Simulation summary

| crystal | symmetry | theory | result |
|---|---|---|---|
| CH4FMgNa3O7P2 | P2_1/m, No. 11 | r2SCAN+rVV10 | electron effective mass along b 0.48 m_0; effective electron mass at 9° to the a* axis 0.56 m_0; effective mass m_n* for electrons 9° away from the c axis 0.57 m_0 |
| Rb2AgNbSe4 | Fddd | r2SCAN+rVV10 | conduction-band effective mass along a 1.9 m_0; electron effective mass along b 2.5 m_0; electron effective mass along the c axis 8.6 m_0 |
| KRa2BiO5 | Immm | r²SCAN | electron effective mass along the c axis 0.49 m_0; conduction-band effective mass along a 0.49 m_0; electron effective mass along b 0.99 m_0 |
| C2H5ClN4 | P2_1/c, No. 14 | r2SCAN+rVV10 | effective electron mass at 17° to the a* axis 3.1 m_0; effective mass m_n* for electrons 17° away from the c axis 12 m_0; electron effective mass along b 28 m_0 |
| NpBiK2S4 | P2/m, No. 10 | r2SCAN+rVV10 | electron effective mass along b 0.25 m_0; effective electron mass at 7° to the a* axis 0.90 m_0; effective mass m_n* for electrons 7° away from the c axis 3.2 m_0 |
| Na2Zn3(SeO3)4·2H2O | C2/c, No. 15 | r2SCAN+rVV10 | m_e* at 2° from a 1.7 m_0; electron effective mass along b 3.9 m_0; electron effective mass at 2° from the normal to the ab plane 11 m_0 |
| C15H18Cl2O3 | P-1 | r2SCAN+rVV10 | m_e* at 32° from a 2.3 m_0; effective electron mass at 14° to the b* axis 4.5 m_0; effective electron mass at 2° to the [10−1] direction 11 m_0 |
| PdCoZnO4 | Imma, No. 74 | r2SCAN+U | electron effective mass along the c axis 0.36 m_0; conduction-band effective mass along a 0.46 m_0; electron effective mass along b 0.61 m_0 |